Computed values

Crystal & Symmetry & Case & Method & Remark & Result \\
\hline
β-Si3N4(0001) surface with OH and NH densities of 6.0 and 6.0 nm⁻², respectively & - & dicarbonyl(methylcyclopentadienyl)(nitrosyl)molybdenum adsorbed, 1.50 nm² supercell & HSE06-D3(BJ)//r2SCAN+rVV10 & not checked against measurements; the slab has a lower form & adsorption energy for molecular (undissociated) adsorption, negative if favorable -0.82 eV \\
monoclinic hafnium oxide & P21/c, no. 14 & Br on the O site, O site surrounded by 3 Hf atoms averaging 2.08 Å away, m_tot(q = 0) = 1 μB, m_tot(q = -1) = 0 μB & DD-r2SCAN & the host also self-traps holes; such values missed their lab check & vertical optical emission energy, defect to valence band, charge -1 before capture 5.35 eV \\
amorphous 4:2:3 indium-gallium-zinc oxide & - & O atom (bonded to 3 In and 1 Ga; 2.82 Å from the defect) at an O vacancy holding two H (charge 0; as two H on metals; the missing O was bonded to 3 In and 1 Zn; nearest metals Zn at 2.1 Å, In at 2.2 Å, In at 2.3 Å, In at 2.5 Å and Zn at 3.1 Å) & HSE06 on r2SCAN geometries & such values missed their lab check; a learned potential made the glass & electric quadrupole coupling constant C_Q of the O-17 nucleus -1.70 MHz \\
gas-phase dissociation AlMe2(CH2SiMe3) → AlMe(CH2SiMe3) + CH3 & - & - & ωB97M-V//ωB97X-D3(BJ) & not checked against measurements & BDE at 0 K 3.66 eV \\
Li2CuSn & F-43m, no. 216 & crystal structure from r2SCAN & r2SCAN + spin-orbit coupling + Boltzmann transport with a constant mean free path & the same calculation in r2SCAN missed its lab check & 295 K ordinary Hall coeff. (low field, − for electrons, + for holes) 2.19 ×10⁻¹⁰ m³/C \\
amorphous InGaZnO4 & - & Zn atom (bonded to 4 O; to 5 O without the defect; 2.41 Å from the defect) at interstitial H (charge -1; as a hydroxyl; nearest metals Zn at 2.4 Å, Ga at 2.5 Å, Ga at 2.5 Å, In at 2.7 Å and Zn at 3.2 Å) & DFT (r2SCAN) & not checked against measurements; a learned potential made the glass; metals trap two of the electrons, and in HSE06 such forms are almost never as stable as charge +1; includes a lasting rearrangement of the glass; without the cell's charged background, about 0.2 eV higher per unit of positive charge; with the core hole its sign may differ & initial-state Zn 1s core-level binding energy shift relative to the Zn average in the defect-free film 0.05 eV; defect-induced initial-state shift in the Zn 1s binding energy of the same atom -0.02 eV \\
Si (001) (2×1 phase, H-capped elsewhere) & - & band of the bend of GeH bonded to Ge and two Si (2 modes per cell) at the reacting site after the step SiH3CH3(g) → SiH2CH3* + H* (at the two atoms of one dimer (bare Ge and bare Ge)), cell area 2.4 nm² & DFT-PBEsol & not checked against measurements; the product may have lower forms; rough, from few k-points & per-cell infrared absorption intensity summed over x and y in the surface plane 640 km/mol \\
molybdenum disilicide & I4/mmm, no. 139 & unsupported 1.19-nm-thick nanosheet with (101) faces, made, 12-atomic-layer slab, Si-terminated on both sides, unrelaxed spacing of 0.99 Å to the subsurface Mo layer & DFT (r2SCAN) & this method missed its lab check on elements' work functions & workfunction ϕ 5.07 eV \\
reaction 3/4 [AlH(CH3)2]2(g) + 1/2 [RhCl3]2(g) → Rh(s) + 3/2 Al(CH3)Cl2(g) + 3/2 CH4(g) & - & - & r2SCAN+rVV10//rev-vdW-DF2 & this method missed its lab check, putting depositions too far uphill & electronic reaction energy ΔE_r -5.58 eV; reaction free energy ΔG(T = 200 °C, p_i = 1 bar for each gas) -6.52 eV; reaction free energy ΔG(T = 300 °C, p_i = 1 bar for each gas) -6.73 eV; reaction free energy ΔG(T = 400 °C, p_i = 1 bar for each gas) -6.93 eV \\
fluorine incorporated in place of oxygen in an amorphous In-Zn-O network (In-to-Zn ratio of 1 to 1) & - & for E_F at the conduction band minimum and ½F2 and ½O2 reservoirs, at the oxygen site formerly bound to indium at 2.08, 2.12 and 2.15 Å & DFT (r2SCAN) & a learned potential made the glass; not checked against measurements; one site in one model; may include the glass's own relaxation & E^f (q = +1) -1.44 eV \\
the gas-phase dissociative electron attachment e⁻ + Zr(OiPr)4 → Zr(OiPr)3 + OiPr⁻ & - & - & PBE0-D3(BJ)//ωB97X-D3(BJ) & not checked against measurements & thermochemical threshold at 0 K 3.15 eV \\
gaseous WCl3 & - & name: tungsten trichloride & ωB97M-V//ωB97X-D3(BJ) & - & contribution of tungsten 5d atomic orbitals to the molecular orbital that loses an electron on vertical ionization 73 %; contribution of chlorine 3p atomic orbitals to the molecular orbital that loses an electron on vertical ionization 24 %; RMS radius of the vertically ionized orbital 1.6 angstrom \\
TiO2 in the brookite structure with substitution of 2 Si for Ti per 8 f.u. & - & one quasi-random cell, stress-free, space group Pc & r2SCAN+rVV10 & not checked against measurements; the brookite cell's phonons weren't tested & mean bond distance around Si 1.794 angstrom; Si effective coordination number 6; mean bond distance around Ti 1.936 angstrom; Ti effective coordination number 5.7 \\
nickel monoaluminide & Pm-3m, no. 221 & unsupported 3.04-nm-thick nanosheet with (110) faces, made, 15 monolayers & DFT (r2SCAN) & not checked against measurements & energy per atom relative to the bulk crystal at 0 K 0.086 eV atom⁻¹; energy relative to bulk, normalised to the nominal surface area (T = 0 K) 1.78 J m⁻² \\
TiTaN2 & I41/amd & Li migration by the interstitial mechanism, an ordered alloy & PBEsol on r2SCAN geometries & not checked against measurements & activation energy for migration in three dimensions 1.28 eV; transition-state solution energy of Li, highest saddle, vs. elemental bulk Li 5.36 eV \\
dissociation of adsorbed AlClI2 into adsorbed AlI2 and Cl on the Al/Ir-terminated IrAl(110) surface & - & - & harmonic transition-state theory on RPBE//rev-vdW-DF2 & further bonds break past the saddle & log10(k_f/s⁻¹) at 200 °C 4.2; log10(k_f/s⁻¹) at 300 °C 5.7; log10(k_f/s⁻¹) at 400 °C 6.7; base-10 logarithm of the per-site reverse rate constant in s⁻¹ at 300 °C and unit coverages 11.9; log₁₀ of the surface reaction probability per collision from the gas phase at 300 °C 0.0 \\
F atom loss from gaseous ReOF5 to form ReOF4 & - & - & B2GP-PLYP-D3(BJ)//ωB97X-D3(BJ) & not checked against measurements & BDE at 0 K 2.90 eV \\
the gas-phase dissociative electron attachment e⁻ + Co(OAc)2 → Co(OAc) + OAc⁻ & - & - & r2SCAN-D4//ωB97X-D3(BJ) & not checked against measurements & thermochemical threshold at 0 K 1.72 eV \\
H-covered AlN(0001) & - & reaction GaCH3(g) + H* → GaH(CH3)* (insertion in a surface bond) at a surface Al atom, H on three top atoms in four, 1.00 nm² cell & transition-state theory on ωB97M-V//r2SCAN+rVV10 & not checked against measurements; the saddle may be that of another motion & log10 of the reaction rate per free site in s⁻¹ from the gas at 1 Torr and 1600 °C 4.3; log10 of the rate constant in s⁻¹ from the adsorbed state at 1100 °C 7.1; log10 of the rate constant in s⁻¹ from the adsorbed state at 1350 °C 8.0; log10 of the rate constant in s⁻¹ from the adsorbed state at 1600 °C 8.6 \\
gas-phase reaction ZrCp(NMe2)3 + HF → ZrF(NMe2)3 + CpH & - & - & transition-state theory on PBE0-D3(BJ) & not checked against measurements; the barrier from the reactants' complex may be much higher & lg(k′/s⁻¹) at 200 °C and 100 Pa coreactant partial pressure, pseudo-first-order -0.6; lg(k′/s⁻¹) at 300 °C and 100 Pa coreactant partial pressure, pseudo-first-order 0.0; lg(k′/s⁻¹) at 400 °C and 100 Pa coreactant partial pressure, pseudo-first-order 0.4 \\
transfer of one hydrogen atom from N2H4* to the surface, leaving NH2NH*, on Ru(0001) initially covered with 1.9 Cp rings/nm² & - & surface cell area 1.59 nm² & harmonic transition-state theory on rev-vdW-DF2 & this method missed its lab check on clean surfaces' barriers & log10(k_f/s⁻¹) at 200 °C 6.9; log10(k_f/s⁻¹) at 300 °C 8.1; log10(k_f/s⁻¹) at 400 °C 8.9; base-10 logarithm of the per-site reverse rate constant in s⁻¹ at 300 °C and unit coverages 0.2 \\
bare (010) surface of NiSi (space group Pnma, b < a and b < c) & - & Cl atom (in Cl2P; bonded to P) of reacted PCl3 (split into Cl2P (on Ni and Si) and Cl (on Si)), 0.89 nm⁻² coverage & r2SCAN ΔSCF on r2SCAN+rVV10 geometries & not checked against measurements; the thin slab distorts; the surface is metastable, as it has a lower form; other products may be lower & ΔBE(Cl 2p3/2) vs. Cl bonded to P in PCl3(g) (adsorbate-free surface work function Φ added) -2.63 eV; initial-state contribution to the Cl 2p3/2 core-level shift relative to Cl bonded to P in gas-phase PCl3, with the work function of the adsorbate-free surface added 0.04 eV; Cl 2p3/2 final-state shift (screening part only) vs. P-bonded Cl in PCl3(g), after adding the adsorbate-free surface work function -2.67 eV \\
S at the Σ11 [1-10] symmetric tilt grain boundary with (113) boundary plane in fcc Cu & - & taking the place of copper atoms, 3.14 solute atoms per square nanometre & r2SCAN + Landauer transport & this method missed its lab check on pure metals' clean boundaries; may not be converged & solute-induced increase in specific grain boundary resistance 0.416 fΩ m²; area-specific resistance 0.481 fΩ m²; mean electron reflectivity 35.2 %; Landauer conductance per unit area 0.7330 ×10¹⁵ S/m² \\
Si–O bond cleavage by NH3 in the low-k organosilicate cluster model Si(CH3)3-OSiH3 in aqueous solution & - & 3 extra explicit H2O, [etchant] = 1 M, associative pathway & LC-ωPBE-D3(BJ)/SMD//B3LYP-D4 & this method missed its lab check; the change with temperature is unreliable & log10 of the reaction rate per bond in 1/s from the Eyring equation at 80 °C with 1 M etchant -5.2 \\
the reaction CH3CH2CH2* → CH3CHCH2* + H* on Mo(110) & - & - & r2SCAN+rVV10//rev-vdW-DF2 & the same calculation in rev-vdW-DF2 missed its lab check & E_a from the adsorbed reactant 0.27 eV \\
amorphous 2:2:1 indium-gallium-zinc oxide & - & O atom (bonded to 1 In, 1 Ga and 2 Zn at 1.88 to 2.18 Å), defect-free, melt-quenched sample 5 & DFT (r2SCAN) & such values missed their lab check; a learned potential made the glass & electric quadrupole coupling constant C_Q of the O-17 nucleus 2.56 MHz; η_Q 0.39 \\
reaction Ta(C2H5)Cl4* + H* → TaCl4* + C2H6* on Al-terminated Al3Ta(110) & - & - & optB88-vdW//rev-vdW-DF2 & this method puts whole depositions too far uphill; the program warned about an electronic state & reaction energy at infinite separation of the adsorbed species -1.41 eV \\
Al2O3 (amorphous, 7.2 surface OH per nm²) & - & surface O atom (bonded to H and 2 Al; donating an H bond to O; 2.6 Å below the adsorbate-free surface's top heavy atom) beside intact adsorbed SiMeCl3, 0.90 nm⁻² coverage & r2SCAN ΔSCF on r2SCAN+rVV10 geometries & its lab check passed, but had no case like this; one small patch, and a learned potential made the glass; the surface is metastable, as it has a lower form; at best metastable, as a reacted form is lower; a bond of the surface opens & O 1s BE (vs. E_vac of the adsorbate-free surface, one-point calibration to experiment) 537.80 eV; O 1s BE shift from the substrate signal 1.77 eV; initial-state term of ΔE_B(O 1s) relative to the substrate line 1.21 eV; O 1s core-level shift from the substrate line (final-state part only) 0.56 eV \\
the gas-phase dissociative ionization e⁻ + ZnF → Zn⁺ + F + 2 e⁻ & - & - & r2SCAN-D4//ωB97X-D3(BJ) & not checked against measurements & thermochemical threshold at 0 K 12.55 eV \\
monoclinic (P21/c) Hf0.5Zr0.5O2 with Y on 6.25% of the cation sites and F on 3.12% of the anion sites & - & stress-free, one quasi-random Hf15Zr15Y2O62F2 cell & DFT (LDA) & not checked against measurements & average high-frequency dielectric constant ε_∞ 5.01 \\
layer stack of Al2O3 on the (001) surface of germanium & - & interface 1, the upper (001) face of Ge against Al2O3 & DFT (r2SCAN) & one small model of the interface; the same calculation in HSE06 missed its lab check & VBO (VBM of Ge minus VBM of amorphous Al2O3) 1.65 eV; electron barrier height from the Ge CBM to the amorphous Al2O3 CBM 2.46 eV \\
gas-phase dissociation SnCp(OH)⁺ → SnCp + OH⁺ & - & - & ωB97M-V//ωB97X-D3(BJ) & not checked against measurements & D(0 K) 9.01 eV \\